DFT results

* tetragonal Bi2Sc4O [I4/mmm], (100) surface, 4.3 Å thick: DFT-HSE06 calculated band gap 0.0 eV
* Sn4PtS8Se2 [Cm], sheet, 1 layer: r2SCAN+D3(BJ) calculated band gap 1.6 eV
* tetragonal ZnMgTe2 [I-42d], (110) surface, 11.1 Å thick: PET-OMat-S (machine-learned potential) surface energy γ 0.3 J/m²
* hexagonal AlTa2TiC2 [P63/mmc], neutral Ta vacancy, supercell of 48 atoms: GAM mean density of states in a window of roughly ±0.4 eV centred on E_F 0.310 states/eV per atom
* hexagonal Al3PdRh2Hf3 [P-62m], (10-10) surface, 18.5 Å thick: DFT-r2SCAN mean density of states in a window of roughly ±0.2 eV centred on E_F 0.591 states/eV per atom
* Pt2NiZn [I4/mmm], (100) surface, 9.7 Å film: DFT (LDA) vacuum work function 5.5 eV
* trigonal Cu4Pd7Ti [P-3m1], (10-10) surface, 7.4 Å thick: DFT-r2SCAN nearest-neighbor distance averaged over all atoms 2.539 angstrom, slab thickness d between the centres of the outermost atoms 5.771 angstrom, min. internuclear distance 2.465 angstrom
* monoclinic Zn6AuAgIr [Cm]: DFT-r2SCAN density 11.28 g/cc, nearest-neighbor distance averaged over all atoms 2.629 angstrom, a 8.980 angstrom, b 3.882 angstrom, length of lattice vector c 8.156 angstrom, angle β between the conventional lattice vectors a and c 113.0 degrees
* In5P2As2Sb [Cm], neutral H interstitial, 30-atom cell: DFT-r2SCAN max. displacement of host atoms 0.479 angstrom
* orthorhombic barium metastannate [Imma]: RS-DDH+SOC calculated widest gap in the density of states around E_F 3.228 eV, calculated HOMO-LUMO gap 3.228 eV [experiment: BaSnO3 (perovskite, Pm-3m): band gap 3.1 eV]
* monoclinic Y4AsP2 [P21/m], neutral As-on-P antisite, supercell of 28 atoms: r2SCAN+SOC mean density of states in a window of roughly ±0.4 eV centred on E_F 0.543 states/eV per atom
* MgZn2Te3 [Cmc21], neutral Mg vacancy, 24-atom cell, from the pure elements: DFT-PBEsol (remark: doubtful: it relaxed to a cell whose proportions differ from the given one's by over 8%) formation energy E_f 3.3 eV
* trigonal Zn2CdSTe2 [P3m1]: Stillinger-Weber (force field) bulk modulus K 59 GPa
* triclinic W2CuSrO8 [P-1]: revM11 calculated HOMO-LUMO gap 9.065 eV, largest local spin magnetic moment μ_spin 0.742 μ_B
* RuAl2 [Fddd], (010) surface, 12.0 Å film: DFT-HSE06 (remark: doubtful: it includes the strain energy of another functional's geometry) surface energy γ 2.7 J/m²
* orthorhombic Ru3Cr [Imm2], (100) surface, 5.3 Å thick: DFT-r2SCAN (remark: doubtful: a missing or small moment may come from starting with too little spin, or none) mean density of states in a window of roughly ±0.2 eV centred on E_F 1.248 states/eV per atom
* In2Al2PAs3 [P-4m2], neutral In-on-Al antisite, 32-atom cell: mBJ calculated widest gap in the density of states around E_F 1.693 eV, calculated HOMO-LUMO gap 1.693 eV
* LaAu4 [I4/mmm], (001) surface, 7.2 Å film: DFT-r2SCAN mean density of states in a window of roughly ±0.2 eV centred on E_F 0.385 states/eV per atom
* InGaAl10Sb2As10 [Fmm2]: DFT-r2SCAN (remark: doubtful) harmonic average of the effective mass of holes over crystal directions 0.376 m_0
* tetragonal CoCr2B2 [P4/mbm], neutral Co vacancy, 40-atom supercell, referenced to the pure elements: MACE-MPA-0 (machine-learned potential) formation energy E_f 2.1 eV
* orthorhombic In2BiAg2Au3 [Fmmm]: HISS mean density of states in a window of roughly ±0.4 eV centred on E_F 0.249 states/eV per atom
* Zr3Ta2AlC2 [P3m1], (11-20) surface, 4.7 Å film: r2SCAN+SOC mean density of states in a window of roughly ±0.2 eV centred on E_F 0.832 states/eV per atom
* monoclinic In2AgMnSe3S [Cm]: DFT-PBEsol mean density of states in a window of roughly ±0.4 eV centred on E_F 0.310 states/eV per atom, spin polarization near the Fermi level -53.56 %, largest local spin magnetic moment μ_spin 3.796 μ_B, energy relative to the composition-weighted average of MnAgIn2Se4 and MnAgIn2S4 in their I-42m forms 0.934 meV atom⁻¹
* CuSn2 [Fm-3m], (111) surface, 14.8 Å film: DFT-HSE06 calculated band gap 0.0 eV